{"formula": "Cl_O-doped Zn2SnO4 (P4122) at 6.25% site fraction, 3.1×10²¹ Cl/cm³", "case": "periodic array of neutral dopants, site beside 3 Zn and 1 Sn, at the undoped r2SCAN lattice, no spin-orbit coupling", "xc": "HSE06 on r2SCAN geometries", "remark": "not checked against measurements", "shift on doping of the fourth-lowest level into which the valence band edge splits [eV]": 0.045, "spectral weight of the fourth-lowest level into which the valence band edge splits [%]": 29}
{"formula": "SiMe4 adsorbed on chlorinated rutile TiO2(110), with 2.6 terminal Cl and 2.6 bridging Cl per nm²", "case": "coverage 0.87 per nm², intact", "xc": "HSE06-D3//r2SCAN+rVV10", "remark": "not checked against measurements; depends on the slab's thickness; at best metastable, as a reacted form is lower in r2SCAN+rVV10", "adsorption energy (negative if bound) [eV]": -0.81}
{"formula": "amorphous In-Zn mixed oxide with a molar In-to-Zn ratio of 2:1", "case": "O atom (bonded to 4 In at 2.11 to 2.24 Å) (the lower in coupling of 2 such), defect-free, quenched sample 7", "xc": "LAK on r2SCAN geometries", "remark": "such values missed their lab check; a learned potential made the glass", "quadrupole coupling C_Q of ¹⁷O [MHz]": 1.44}
{"formula": "GaN (gallium nitride)", "case": "F_N-Ca_Ga pair, charge +1", "xc": "r²SCAN", "remark": "such values missed their lab check", "initial-state N 1s binding-energy shift from the perfect crystal (mean over 2 atoms 3.8 Å from the defect's centre) [eV]": 0.61}